Calculated properties

Task: estimate the r²SCAN+rVV10 result for the reaction [C4H9S]* + Hf(NMe2)4 → NMe2* + [C4H9S]Hf(NMe2)3* (Hf(NMe2)4 = tetrakis(dimethylamido)hafnium) at a full inhibitor layer of diethyl sulfide (bound by Et2S → C4H9S* + ½ H2; 2.7 per nm²) on bare Cu(111) surface (slab cell with a surface area of 1.48 nm²) (remark: not checked against measurements).
Answer: transition-state energy (relative to the separated reactants) 1.14 eV, activation barrier (from the adsorbed state) 1.89 eV and reaction energy (from the separated reactants to the adsorbed products) 0.69 eV

Q: What does ωB97M-V//r²SCAN+rVV10 give for the reaction [CH3O3S]* + Ru(EtCp)2 → EtCp* + [CH3O3S]Ru(EtCp) (Ru(EtCp)2 = bis(ethylcyclopentadienyl)ruthenium) at a full inhibitor layer of methanesulfonic acid (bound by MeSO3H + NH2* → CH3SO3* + NH3; 3.4 per nm²) on amorphous Si3N4 with 4.3×10¹⁴ cm⁻² NH2 and 4.3×10¹⁴ cm⁻² NH (slab cell with a surface area of 1.16 nm²) (remark: not checked against measurements; from a constrained structure, not a true saddle; its edge-sharing tetrahedra may be unusually reactive; one patch of a glass that a learned potential made; the slab has a lower form)?
A: The transition-state energy (relative to the separated reactants) is 5.06 eV and the activation barrier (from the adsorbed state) is 5.95 eV.

Task: estimate the ωB97M-V//r²SCAN+rVV10 result for the reaction Ru(tmm)(CO)3 → Ru(tmm)(CO)2* + CO (Ru(tmm)(CO)3 = tricarbonyl(trimethylenemethane)ruthenium) at a full inhibitor layer of acetic acid (bound by AcOH + OH* → C2H3O2* + H2O; 0.7 per nm²) on methylated a-SiO2 representing SiOCH, with surface densities of 2.8 nm⁻² for Si-CH3 and 1.4 nm⁻² for OH (slab cell with a surface area of 1.45 nm²) (remark: not checked against measurements; an unconfirmed saddle; one patch of a glass that a learned potential made; the slab may have a lower form).
Answer: transition-state energy (relative to the separated reactants) 1.02 eV, activation barrier (from the adsorbed state) 1.58 eV and shift of the transition-state energy by the inhibitor (inhibited less uninhibited surface, each at its best site) -0.09 eV

Task: estimate the r²SCAN+rVV10 result for the reaction O-H* + MoO2Cl2 → O-MoO2Cl* + HCl at a full inhibitor layer of chlorotrimethylsilane (bound by SiMe3Cl + H* → SiC3H9* + HCl; 2.7 per nm²) on a-Al2O3 with a surface OH coverage of 7.2 per nm² (slab cell with a surface area of 1.11 nm²) (remark: not checked against measurements; one patch of a glass that a learned potential made; the slab has a lower form).
Answer: transition-state energy (relative to the separated reactants) 0.13 eV, activation barrier (from the adsorbed state) 0.76 eV, reaction energy (from the separated reactants to the adsorbed products) -0.36 eV and reaction energy (from the separated reactants to the separated products) -0.24 eV

Q: What does HSE06-D3(BJ)//r²SCAN+rVV10 give for the reaction O-H* + Ru(EtCp)2 → O-Ru(EtCp)* + EtCpH (Ru(EtCp)2 = bis(ethylcyclopentadienyl)ruthenium) at a full inhibitor layer of 3-hexyne (bound by hexyne + H* → C6H11*; 2.5 per nm²), less one molecule per cell, on a-HfO2 with a surface OH coverage of 6.7 per nm² (slab cell with a surface area of 1.19 nm²) (remark: not checked against measurements; from a constrained structure, not a true saddle; one patch of a glass that a learned potential made)?
A: The transition-state energy (relative to the separated reactants) is 1.56 eV and the shift of the transition-state energy by the inhibitor (inhibited less uninhibited surface, each at its best site) is 0.84 eV.

Task: estimate the optB88-vdW//r²SCAN+rVV10 result for the reaction Ru(chd)(CO)3 → C9H7O3Ru* + H* (by C-H scission; Ru(chd)(CO)3 = tricarbonyl(1,3-cyclohexadiene)ruthenium) at a full inhibitor layer of butanethiol (bound by BuSH → C4H9S* + ½ H2; 5.7 per nm²) on bare Ru(0001) surface (slab cell with a surface area of 1.57 nm²) (remark: not checked against measurements; from a constrained structure, not a true saddle).
Answer: transition-state energy (relative to the separated reactants) 5.45 eV, activation barrier (from the adsorbed state) 6.06 eV and shift of the transition-state energy by the inhibitor (inhibited less uninhibited surface, each at its best site) 7.58 eV

Q: What does rev-vdW-DF2//r²SCAN+rVV10 give for the reaction HfCp(NMe2)3 → C11H22HfN3* + H* (by C-H scission; HfCp(NMe2)3 = (cyclopentadienyl)tris(dimethylamido)hafnium) at a full inhibitor layer of methanesulfonic acid (bound by MeSO3H → CH3SO3* + ½ H2; 6.1 per nm²), less one molecule per cell, on bare W(110) surface (slab cell with a surface area of 1.48 nm²) (remark: not checked against measurements; a lower path may exist; the inhibitors move aside, over an unknown barrier)?
A: The transition-state energy (relative to the separated reactants) is 1.87 eV, the activation barrier (from the adsorbed state) is 2.59 eV and the shift of the transition-state energy by the inhibitor (inhibited less uninhibited surface, each at its best site) is 4.54 eV.

Task: estimate the RPBE//r²SCAN+rVV10 result for the reaction O-H* + MoOCl4 → O-MoCl4(OH)* on TiN(111) terminated by a full O overlayer where the next N plane would sit, with one H per three O (slab cell with a surface area of 0.93 nm²) (remark: r2SCAN+rVV10 missed its lab check on barriers).
Answer: transition-state energy (relative to the separated reactants) -0.17 eV

Task: estimate the rev-vdW-DF2//r²SCAN+rVV10 result for the reaction [C5H7O2]* + Hf(NMe2)4 → NMe2* + [C5H7O2]Hf(NMe2)3* (Hf(NMe2)4 = tetrakis(dimethylamido)hafnium) at a full inhibitor layer of acetylacetone (enol) (bound by Hacac → C5H7O2* + ½ H2; 3.3 per nm²) on bare Mo(110) surface (slab cell with a surface area of 1.54 nm²) (remark: not checked against measurements; a higher saddle may lie on the way; an unconfirmed saddle).
Answer: transition-state energy (relative to the separated reactants) 2.47 eV and activation barrier (from the adsorbed state) 3.10 eV

Q: What does HSE06-D3(BJ)//r²SCAN+rVV10 give for the reaction O-H* + Ru(EtCp)2 → O-Ru(EtCp)* + EtCpH (Ru(EtCp)2 = bis(ethylcyclopentadienyl)ruthenium) at a full inhibitor layer of butylphosphonic acid (bound by BuPO3H2 + OH* → PC4H10O3* + H2O; 1.4 per nm²) on a-WO3 with 4.1 OH/nm² (W native oxide model) (slab cell with a surface area of 1.46 nm²) (remark: not checked against measurements; from a constrained structure, not a true saddle; one patch of a glass that a learned potential made)?
A: The transition-state energy (relative to the separated reactants) is 0.31 eV and the shift of the transition-state energy by the inhibitor (inhibited less uninhibited surface, each at its best site) is 0.45 eV.

Q: What does rev-vdW-DF2//r²SCAN+rVV10 give for the reaction Ru(EtCp)2 → C14H17Ru* + H* (by C-H scission; Ru(EtCp)2 = bis(ethylcyclopentadienyl)ruthenium) on amorphous MoO3 with 4.1 OH per nm² (a model of molybdenum's native oxide) (1.46 nm² cell) (remark: r2SCAN+rVV10 missed its lab check on barriers; a lower path may exist; one patch of a glass that a learned potential made)?
A: The transition-state energy (relative to the separated reactants) is 0.26 eV.

Q: What does rev-vdW-DF2//r²SCAN+rVV10 give for the reaction O-[C3H9Si]* + Hf(NMe2)4 → O-Hf(NMe2)3* + [C3H9Si]NMe2 (Hf(NMe2)4 = tetrakis(dimethylamido)hafnium) at a full inhibitor layer of (dimethylamino)trimethylsilane (bound by SiMe3(NMe2) + H* → SiC3H9* + C2H7N; 3.0 per nm²) on hydroxylated m-ZrO2(-111) with 4.5 × 10¹⁴ bridging OH/cm² (slab cell with a surface area of 1.33 nm²) (remark: not checked against measurements; from a constrained structure, not a true saddle)?
A: The transition-state energy (relative to the separated reactants) is 3.76 eV and the activation barrier (from the adsorbed state) is 4.38 eV.